K₂TeBr₄I₂(001) surface (space group C2/m), 6.4 Å film
functional: GAM
electron affinity: 3.8 eV

Sr₂In₂Al(100) surface (space group C2/m), 10.4 Å film
functional: r2SCAN
density of states within about 0.2 eV of the Fermi level: 0.811 states/eV per atom

CrAl (space group Fd-3m)
functional: optB88-vdW
largest spin moment on one atom: 1.875 μB

V₂SiN₂S₂(11-20) surface (space group P-6m2), 7.5 Å film
functional: LDA
remark: doubtful: the gap is so narrow that the bands may be crossed or inverted
computed band gap: 0.1 eV

AuAgIn₄(101) surface (space group P4/mmm), 3.8 Å film
functional: r2SCAN
density of states within about 0.2 eV of the Fermi level: 0.395 states/eV per atom

Cd₂Hg₂ZnS₅ (space group Cm)
functional: PBEsol
volume: 24 Å³/atom

ordered Zr₀.₇₅Ti₀.₂₅S₂, two-dimensional crystal
functional: r2SCAN
electron affinity: 5.6 eV

CoPtZn₂ (space group Fm-3m)
functional: PBEsol+DMFT
largest lasting moment of a d shell in the paramagnet: 0.428 μB
largest instantaneous moment of a d shell: 1.406 μB
mass enhancement of the quasiparticles: 1.806

Cu₃AsS₄ (space group P-43m), point defect O(S), 1 in 16
functional: BEEF-vdW
density of states within about 0.4 eV of the Fermi level: 0.382 states/eV per atom

La2AgIn3 (space group P3m1), (11-20) surface, 7.3 Å film
functional: LDA
remark: doubtful: it includes the strain energy of another functional's geometry
surface energy: 1.1 J/m2

Mo₄Rh₅Zn(110) surface (space group P4/mmm), 7.7 Å film
functional: HSEsol
work function: 4.6 eV

ordered CdSe₀.₅Te₀.₅ (space group P3m1), point defect Zn(Cd) (next to 1 Se and 3 Te), 1 in 16
functional: r2SCAN+D3(BJ)-ATM
computed widest gap near the Fermi level: 0.723 eV
computed gap between filled and empty levels: 0.723 eV